First-principles data

According to r2SCAN+rVV10//rev-vdW-DF2, N* on Rh(100) (remark: the same calculation in rev-vdW-DF2 missed its lab check) has a formation energy ΔEf with respect to gaseous NH₃ and H₂ of 0.29 eV.
According to HISS, interstitial H near the Si(111)/Si₃N₄ interface (a-Si₃N₄ at 0.8 Å from interface 2, q = +1 with 1 bonded N, q = -1 with 1 bonded Si, Fermi level at EV(Si), against gas-phase H₂ molecules) (remark: one site in one model; the H stays a proton, with its electrons on the stack's own atoms; not checked against measurements) has a defect formation energy in charge state 0 of 0.34 eV.
According to optB88-vdW//rev-vdW-DF2, SiCH₃/Ti₅Si₃(0001) with mixed Si/Ti termination (remark: the same calculation in rev-vdW-DF2 missed its lab check; the program warned about an electronic state) has a formation energy relative to CH₄(g), SiH₄(g) and H₂(g) of -0.54 eV.
At the HISS level, an As vacancy near the interface of Al2O3 on As-terminated In0.5Ga0.5As(001) (6.8 Å into the In0.5Ga0.5As from interface 1, the upper As-terminated (001) face of In0.5Ga0.5As against Al2O3, at a site bonded to 2 Ga + 2 In, Fermi level at the VBM of In0.5Ga0.5As, against grey As) (remark: one site in one model; not checked against measurements) shows a defect formation energy in charge state +3 of 2.47 eV, a defect formation energy in charge state +2 of 2.67 eV, a defect formation energy in charge state +1 of 2.29 eV, a defect formation energy in charge state 0 of 3.26 eV and a defect formation energy in charge state -1 of 4.23 eV.